First-principles data

[PBEsol] Ti diffusion in bulk Al (remark: the same calculation in r2SCAN missed its lab check): energy of the substitutional Ti above the most stable state of Ti there = 0.00 eV, energy of the pair of substitutional Ti and a vacancy on Al sites above the most stable state of Ti there = 0.69 eV
[PBEsol] Ti diffusion along the Σ9 (221)[1-10] STGB in fcc Rh (remark: the same calculation in r2SCAN missed its lab check): energy of the substitutional Ti above the most stable state of Ti there = 0.00 eV, energy of the pair of substitutional Ti and a vacancy on Rh sites above the most stable state of Ti there = 1.36 eV, energy of the Ti interstitial or interstitialcy above the most stable state of Ti there = 1.92 eV
[r2SCAN] Ti diffusion along the (11-24)[1-100] symmetric tilt grain boundary in hcp Ru (remark: this method missed its lab check): energy of the substitutional Ti above the most stable state of Ti there = 0.00 eV, energy of the pair of substitutional Ti and a vacancy on Ru sites above the most stable state of Ti there = 0.71 eV, energy of the Ti interstitial or interstitialcy above the most stable state of Ti there = 1.13 eV